Simulation summary

the Bethe-Salpeter equation for an X-ray absorption spectrum (on r²SCAN's bands) run on PF3 (P213, No. 198) finished: BSE absorption cross-section at the first P K-edge peak = 1.24 Mb